DFT results

Formula & Symmetry & Case & Theory & Result \\
\hline
SrIn2Te2Se2 & Cccm & Sc(Sr) center & the study of a defect in HSE06 (with r2SCAN+rVV10's lattice and size correction) & donor level below the CBM (HSE06) 0.62 eV; defect acceptor ionization energy EA − EV calculated with HSE06 2.15 eV; depth of the deepest CTL from the closest band edge (HSE06 hybrid functional) 0.62 eV \\
CsGaTe2 & I-42d & - & r2SCAN+rVV10 & volumetric mass density 4.92 g cm⁻³; cohesive energy of the solid 3.04 eV atom⁻¹ \\